According to r²SCAN, Y4Mg5 (I4/mmm) has a colour CIELAB (L*) of 82, a colour CIELAB (a*) of 0.00, a colour CIELAB (b*) of 2 and a colour CIELAB (C*) of 2.
At the r²SCAN level, the calcium rhodium silicide CaRh2Si2 (I4/mmm) shows an elastic constant (C11) of 251 GPa, an elastic constant (C12) of 108 GPa, an elastic constant (C13) of 72.4 GPa, an elastic constant (C33) of 194 GPa, an elastic constant (C44) of 78.2 GPa and an elastic constant (C66) of 124 GPa.
At the r2SCAN+U level, BaTi2(P2O7)2 (C2/c) shows an electron density of states mass of 6.9 m_e, an effective density of conduction states at 300 K of 4.6e+20 per cm³, a distance to the next conduction band of its spin of 0.05 eV, a distance to the conduction bottom of the other spin of 0.65 eV, a hole mass of 6.5 m_e and a hole density of states mass of 3.5 m_e.
At the r²SCAN level, Sr2Au2Ga (C2/m) shows a mean Bader charge (Sr) of 1.36 e, a mean Bader charge (Au) of -1.36 e and a mean Bader charge (Ga) of -0.01 e.